DFT results

When an O atom (in O2; bonded to O, and to Si of the surface) of reacted O2 (turned into CH3O2 (with CH3 from the slab, on Si)) on α-cristobalite SiO2(101) surface with 4.9 Si-CH3 groups per nm² (surface coverage 0.61 nm⁻²) is calculated with HSE06 ΔSCF on r2SCAN+rVV10 geometries (remark: its lab check passed, but had no case like this; other products may be lower), the O 1s core ionization energy (relative to the vacuum level of the surface with no adsorbate, calibrated using one experimental peak) is 538.01 eV and the O 1s binding energy shift relative to the substrate peak is 1.26 eV.